With r2SCAN+rVV10 with HSE06 band edges, we obtain for Cc Ga2Se3(010) on F-43m YNiSb(110) a valence offset (film less substrate) of -1.10 eV and a conduction offset (film less substrate) of 0.552 eV.

With r2SCAN+rVV10, we obtain for K(110) on C-ended MoC(0001) (tungsten carbide structure) a work of separation of 1.74 J/m², a work of adhesion (at most twice the metal's surface energy) of 0.265 J/m², a contact angle of 0 degrees and a spacing of 2.17 Å.

With r2SCAN+rVV10 with HSE06 band edges, we obtain for Pnma LaLuO3(100) on I-42d CuGaSe2(110) a valence offset (film less substrate) of -2.28 eV and a conduction offset (film less substrate) of 2.91 eV.

With r2SCAN+rVV10, we obtain for P63/mmc Mg(0001) on Pm-3m RbCaF3(100), fit 2 a shortest distance across of 2.03 Å and an interface dipole of 2.19 eV.